Formula & Space group & Case & Theory & Remark & E$_f$ [eV/atom] & measured \\
\hline
Fe$_5$Sb$_4$ & I4/m, no. 87 & - & PET-OMat-S (machine-learned potential) & - & 0.04 & - \\
ZrNb$_2$Pt & Ama2, no. 40 & - & r²SCAN-L & - & -0.45 & - \\
Pd$_2$Te$_2$SeS & P2$_1$, no. 4 & - & DFT (PBEsol) & - & -0.22 & - \\
Zn3STe2 & Cc & - & DFT (r2SCAN) & - & -0.67 & - \\
MgZr$_2$Au$_3$ & P4/mmm, no. 123 & - & vdW-DF3-opt2 & doubtful: it includes the strain energy of another functional's geometry & -0.57 & - \\
CaMgV$_4$O$_{10}$ & Amm2, no. 38 & - & r²SCAN+D3(BJ) & - & -2.77 & - \\
NiAgBi$_2$ & P-3m1, no. 164 & - & PET-OMat-S (machine-learned potential) & - & 0.02 & - \\
Ag8Ga & I4/mmm & - & SG4 & doubtful: it includes the strain energy of another functional's geometry & -0.02 & - \\
CaTa$_3$O$_8$ & Cm, no. 8 & - & mBEEF & doubtful: it includes the strain energy of another functional's geometry & -3.01 & - \\
Ga$_4$Al$_4$As$_6$BiSb & Pm, no. 6 & - & PET-MAD-S 1.6 (machine-learned potential) & - & -0.38 & - \\
Ga2Al3P3Sb2 & Imm2 & - & DFT (PBEsol) & - & -0.29 & - \\
Zn$_2$CdHgTe$_3$Se & Cm, no. 8 & - & hybrid DFT (HSE06) & - & -0.55 & - \\
Pt$_5$PdCu$_4$ & P4/mmm, no. 123 & - & DFT (r2SCAN) & - & -0.13 & - \\
Lu$_2$Zr$_2$O$_7$ & C2/m, no. 12 & - & DFT (PBEsol) & - & -3.45 & - \\
ZrTi$_6$Ge$_4$ & R-3m, no. 166 & - & r²SCAN+SOC & doubtful: it includes the strain energy of another functional's geometry & -0.66 & - \\
SnO2 & Fd-3m & - & DFT (r2SCAN) & - & -1.63 & SnO2 (P42/mnm): formation enthalpy = -1.998 eV/atom \\
Hf6AuAs2 & P-62m & - & DFT (r2SCAN) & - & -0.68 & - \\
spinel Ag$_2$WO$_4$ & - & - & MS2 & doubtful: it includes the strain energy of another functional's geometry & -1.18 & Ag2WO4 (phase not stated): formation enthalpy = -221.2 kcal/mol, or -1.37 eV/atom (298 K) \\
Sc$_3$RhGa$_3$Si$_2$ & P-62m, no. 189 & - & DFT (PBEsol) & - & -0.83 & - \\
HfRu2Ge & Fm-3m & - & DFT (PBEsol) & - & -0.65 & - \\
Mg4ZnCdO6 & Pm & - & optPBE-vdW & - & -2.39 & - \\
In$_7$GaSe$_8$ & R3m, no. 160 & freestanding sheet, 1-layer-thick film & PET-MAD-S 1.6+D3(BJ) (machine-learned potential) & - & -0.60 & - \\
Sn4SO7 & R3 & - & DFT (PBEsol) & - & -1.39 & - \\
Ba$_2$SrRuSb$_2$O$_6$ & P-3m1, no. 164 & - & DFT (r2SCAN) & - & -1.91 & - \\
TaNb$_2$Co$_9$ & R-3m, no. 166 & - & SOGGA & doubtful: it includes the strain energy of another functional's geometry & -0.24 & - \\
Nb$_2$RhAu$_2$ & Immm, no. 71 & - & hybrid DFT (HSE06) & doubtful: it includes the strain energy of another functional's geometry & -0.28 & - \\
Mo$_2$P$_3$As & Cm, no. 8 & - & hybrid DFT (HSE06) & doubtful: it includes the strain energy of another functional's geometry & -0.54 & - \\
Mg3Ru & I4/mmm & - & r²SCAN+SOC & doubtful: it includes the strain energy of another functional's geometry & 0.04 & - \\
Ga$_3$Al$_2$SbN$_3$As$_3$ & P31m, no. 157 & - & DFT (r2SCAN) & - & -0.07 & - \\
CrMo$_2$Co$_5$ & Cmmm, no. 65 & - & DFT (PBEsol) & - & 0.00 & - \\
Cd$_4$Hg$_2$S$_3$Te$_3$ & Cm, no. 8 & - & DFT (r2SCAN) & - & -0.46 & - \\
MoReSn$_2$S$_8$ & P-6m2, no. 187 & - & HSE06+D3(BJ) & - & -0.43 & - \\